DFT results

Crystal, Case, Method, Remark, Result
β-Si3N4(0001) with 6.0 NH2 and 6.0 NH per nm², "reaction N-H* + SiMe3(NHSiMe3) → N-SiMe2(NHSiMe3)* + CH4 (first ligand exchange), 1.50 nm² cell", r²SCAN+rVV10, this method missed its lab check on barriers, "activation energy from the adsorbed state 2.35 eV; relative energy of the TS (separated reactants = 0) 1.73 eV; backward activation energy from the adsorbed product complex 3.21 eV; effective activation barrier E_eff (maximum height of any state above any preceding state, desorption included) 2.35 eV"
"H-covered Si0.5Ge0.5(001)-2×1, strained to the lattice of Si (−2.0%)", "reaction H* + H* → H2(g) (recombinative desorption) at the two atoms of one dimer (Ge-H and Ge-H), 2.36 nm² cell", rev-vdW-DF2//r²SCAN+rVV10, r2SCAN+rVV10 missed its lab check on barriers; a higher saddle may lie on the way; one random arrangement of the alloy; other bonds change too; the surface rearranged as it relaxed, activation energy barrier (Ea) 1.97 eV; backward barrier from the adsorbed products 1.01 eV
clean W(110) surface, "reaction Ru(EtCp)(NC4H4) → C11H12NRu* + H* (by C-H scission; Ru(EtCp)(NC4H4) = (ethylcyclopentadienyl)(pyrrolyl)ruthenium), 1.13 nm² supercell", rev-vdW-DF2//r²SCAN+rVV10, r2SCAN+rVV10 missed its lab check on barriers; crowded by its periodic images; the adsorbed molecule has a nearly broken bond, activation barrier from the adsorbed state 1.32 eV
"SiOCH, modeled as methylated amorphous SiO2 with 2.8 Si-CH3 and 1.4 OH per nm²", "reaction O-H* + Mo(PhEt)2 → O-Mo(PhEt)(PhEt·H)* (Mo(PhEt)2 = bis(ethylbenzene)molybdenum), 1.45 nm² supercell", HSE06-D3(BJ)//r²SCAN+rVV10, r2SCAN+rVV10 missed its lab check on barriers; a lower path may exist; one patch of a glass that a learned potential made; the saddle may be that of another motion; the slab may have a lower form, activation barrier from the adsorbed state 1.57 eV; ETS − E(separated reactants) 0.57 eV
"Si(111), with one Br on each top Si atom", "etch step (*Si)3SiBr + H2O(g) → (*Si)2SiBr(OH) + *SiH (H2O breaking the Si-Si back bond), 1.15 nm² cell", HSE06-D3(BJ)//r²SCAN+rVV10 with a ωB97M-V cluster correction, r2SCAN+rVV10 missed its lab check on barriers; a higher saddle may lie on the way, "activation energy from the adsorbed state 2.85 eV; relative TS energy (separated reactants = 0) 2.79 eV; reverse barrier 2.11 eV; overall reaction barrier, taken as the greatest climb from any state to one after it 2.85 eV"
amorphous Al2O3 with 7.2 OH/nm², "reaction O-H* + InCp → O-In* + CpH (InCp = (cyclopentadienyl)indium), 1.11 nm² supercell", r²SCAN+rVV10, this method missed its lab check on barriers; one patch of a glass that a learned potential made; the adsorbed molecule has a nearly broken bond; the slab has a lower form, activation barrier from the adsorbed state 0.83 eV
"bare Ge(100), with buckled dimers (p(2×2))", "etch step (*Ge)2(*GeCl)GeCl → the surface without it + GeCl2(g) (GeCl2 leaving, with its neighbour's Cl; once the site has reacted with 1 Cl2), 1.28 nm² cell", rev-vdW-DF2//r²SCAN+rVV10, r2SCAN+rVV10 missed its lab check on barriers; a higher saddle may lie on the way; for the first to leave a perfect terrace; it's only for a move to another site; other bonds change too; the saddle covers only part of the step; the saddle may be that of another motion, "forward activation energy 1.85 eV; Ea,reverse relative to an intermediate 0.48 eV; max_(i<j) (Ej − Ei) along the reaction path, including desorption 2.98 eV"